Calculated properties

crystal, system, method, remark, resistance–area product (RA) [fΩ m²], mean electron reflectance [%], ballistic Landauer conductance per unit area [×10¹⁵ S/m²]
interface between two C40 VSi2(0001) slabs with 2.8 interfacial O atoms per nm², "stack order bottom → top, close-packed rows ∥", LDA + Landauer transport, the same calculation in r2SCAN missed its lab check on sharp joins of pure metals; an idealized interface; its magnetic state is unsure, 1.78, 43.9, 0.2463
Σ37 (743)[-111] symmetric tilt grain boundary in fcc Rh, -, r²SCAN + Landauer transport, this method missed its lab check, 0.407, 48.5, 1.190